DFT results

## the first transition state in the aqueous cleavage of the Si-N bond of Si(OH)2F-NHSiH3 (a cluster model of silicon nitride) by water (helped by NH3), 3 further explicit waters, etchant at 1 mol/L, associative path; at this point: Si-O forms and H transfer
ωB97M-V/SMD//B3LYP-D4 results
Si–N(leaving group) Wiberg bond index: 0.75
IAO charge on the central Si atom: 1.90 e
charge of the departing N atom in the intrinsic atomic orbital basis: -1.19 e
Si-O WBO (bond being formed): 0.19

## the third intermediate in the aqueous cleavage of the Si-N bond of SiF3-NHSiH3 (a cluster model of silicon nitride) by HF, 2 further explicit waters, etchant at 1 mol/L, associative path; at this point: adduct
ωB97M-V/SMD//B3LYP-D4 results
Si–N(leaving group) Wiberg bond index: 0.43
IAO charge on the central Si atom: 1.99 e
charge of the departing N atom in the intrinsic atomic orbital basis: -0.94 e
Si–O Wiberg index for the newly created bond: 0.40

## second transition state for breaking the Si-N bond between Si(NHSiH3)(NH2)2 and NH2 by HF plus H3PO4 in water, in a cluster model of silicon nitride, 3 further explicit waters, etchant at 1 mol/L, its parts already together, associative path; at this point: Si-F forms and H transfer
ωB97M-V/SMD//B3LYP-D4 results
Si–N(leaving group) Wiberg bond index: 0.49
IAO charge on the central Si atom: 1.72 e
charge of the departing N atom in the intrinsic atomic orbital basis: -0.75 e
Si-F WBO (bond being formed): 0.21

## intermediate in the aqueous cleavage of the Si-N bond of Si(CH3)(OH)2-NHSiH3 (a cluster model of SiCN) by HF with HCl, 3 further explicit waters, etchant at 1 mol/L, its parts already together, associative path; at this point: adduct
ωB97M-V/SMD//B3LYP-D4 results
Si–N(leaving group) Wiberg bond index: 0.35
IAO charge on the central Si atom: 1.81 e
charge of the departing N atom in the intrinsic atomic orbital basis: -0.95 e
Si–F Wiberg index for the newly created bond: 0.51

## the third intermediate in the aqueous cleavage of the Si-O bond of Si(OSiH3)3-OH (a cluster model of SiO2) by NH3, 3 further explicit waters, etchant at 1 mol/L, associative path; at this point: adduct
ωB97M-V/SMD//B3LYP-D4 results
remark: a structure keeps a stray imaginary mode
Si–N Wiberg index for the newly created bond: 0.77

## the third intermediate in the aqueous cleavage of the Si-N bond of Si(NH2)F2-NHSiH3 (a cluster model of silicon nitride) by H3PO4 with H3O⁺, 3 further explicit waters, etchant at 1 mol/L, its parts already together, associative path; at this point: adduct
ωB97M-V/SMD//B3LYP-D4 results
Si–N(leaving group) Wiberg bond index: 0.48
IAO charge on the central Si atom: 1.89 e
charge of the departing N atom in the intrinsic atomic orbital basis: -0.92 e

## third intermediate in the aqueous cleavage of the Si-N bond of SiF3-N(SiH3)2 (a cluster model of silicon nitride) by acetic acid, 3 further explicit waters, etchant at 1 mol/L, associative path; at this point: adduct
ωB97M-V/SMD//B3LYP-D4 results
Si–N(leaving group) Wiberg bond index: 0.44
IAO charge on the central Si atom: 1.99 e
charge of the departing N atom in the intrinsic atomic orbital basis: -1.11 e
Si–O Wiberg index for the newly created bond: 0.75

## second transition state for cleavage of the Si-N bond in the silicon nitride cluster model Si(NHSiH3)2(NH2)-NHSiH3 by aqueous H2PO4⁻, 3 further explicit waters, etchant at 1 mol/L, associative path; at this point: H transfer
ωB97M-V/SMD//B3LYP-D4 results
Si–N(leaving group) Wiberg bond index: 0.58
IAO charge on the central Si atom: 1.71 e
charge of the departing N atom in the intrinsic atomic orbital basis: -1.06 e

## second intermediate in the aqueous cleavage of the Si-N bond of SiF2-NH in the ring SiF2NH(SiH2NH) (a cluster model of silicon nitride) by H3PO4, 3 further explicit waters, etchant at 1 mol/L, associative path; at this point: adduct
ωB97M-V/SMD//B3LYP-D4 results
Si–N(leaving group) Wiberg bond index: 0.37
IAO charge on the central Si atom: 1.91 e
charge of the departing N atom in the intrinsic atomic orbital basis: -0.96 e
Si–O Wiberg index for the newly created bond: 0.71

## second transition state for cleavage of the Si-N bond in the silicon nitride cluster model Si(NH2)(OH)2-NHSiH3 by aqueous H2PO4⁻, 3 further explicit waters, etchant at 1 mol/L, associative path; at this point: H transfer
ωB97M-V/SMD//B3LYP-D4 results
Si–N(leaving group) Wiberg bond index: 0.55
IAO charge on the central Si atom: 1.82 e
charge of the departing N atom in the intrinsic atomic orbital basis: -1.07 e

## the first intermediate in the aqueous cleavage of the Si-N bond of Si(CH3)(OH)2-NHSiH3 (a cluster model of SiCN) by F⁻ with NH4⁺, 3 further explicit waters, etchant at 1 mol/L, its parts already together, associative path; at this point: adduct
ωB97M-V/SMD//B3LYP-D4 results
Si–N(leaving group) Wiberg bond index: 0.76
IAO charge on the central Si atom: 1.75 e
charge of the departing N atom in the intrinsic atomic orbital basis: -1.18 e
Si–F Wiberg index for the newly created bond: 0.36

## first transition state for breaking the Si-N bond of the cluster SiH(OH)2-NHSiH3 (modelling silicon nitride) with OH⁻ and N(CH3)4⁺ in water, 3 further explicit waters, etchant at 1 mol/L, its parts already together, associative path; at this point: Si-O forms
ωB97M-V/SMD//B3LYP-D4 results
Si–N(leaving group) Wiberg bond index: 0.75
IAO charge on the central Si atom: 1.60 e
charge of the departing N atom in the intrinsic atomic orbital basis: -1.20 e
Si-O WBO (bond being formed): 0.14

## fourth transition state in the aqueous cleavage of the Si-N bond of SiF3-N(SiH3)2 (a cluster model of silicon nitride) by acid hydrolysis with H3O⁺, 2 further explicit waters, etchant at 1 mol/L, associative path; at this point: Si-N breaks
ωB97M-V/SMD//B3LYP-D4 results
Si–N(leaving group) Wiberg bond index: 0.12
IAO charge on the central Si atom: 2.11 e
charge of the departing N atom in the intrinsic atomic orbital basis: -1.17 e

## third intermediate in the aqueous cleavage of the Si-N bond of Si(CH3)(NH2)2-NHSiH3 (a cluster model of SiCN) by HF with HCl, 3 further explicit waters, etchant at 1 mol/L, its parts already together, associative path; at this point: adduct
ωB97M-V/SMD//B3LYP-D4 results
Si–N(leaving group) Wiberg bond index: 0.46
IAO charge on the central Si atom: 1.72 e
charge of the departing N atom in the intrinsic atomic orbital basis: -0.95 e
Si–F Wiberg index for the newly created bond: 0.57

## second transition state in the aqueous cleavage of the Si-N bond of Si(NH2)2-NH in the ring Si(NH2)2NH(SiH2NH)3 (a cluster model of silicon nitride) by OH⁻, 3 further explicit waters, etchant at 1 mol/L, associative path; at this point: Si-N breaks and H transfer
ωB97M-V/SMD//B3LYP-D4 results
Si–N(leaving group) Wiberg bond index: 0.44
IAO charge on the central Si atom: 1.70 e
charge of the departing N atom in the intrinsic atomic orbital basis: -1.04 e

## first intermediate in the aqueous cleavage of the Si-N bond of Si(OSiH3)2(NH2)-NHSiH3 (a cluster model of silicon oxynitride) by HF with HCl, 3 further explicit waters, etchant at 1 mol/L, its parts already together, associative path; at this point: adduct
ωB97M-V/SMD//B3LYP-D4 results
Si–N(leaving group) Wiberg bond index: 0.80
IAO charge on the central Si atom: 1.83 e
charge of the departing N atom in the intrinsic atomic orbital basis: -1.18 e
Si–F Wiberg index for the newly created bond: 0.47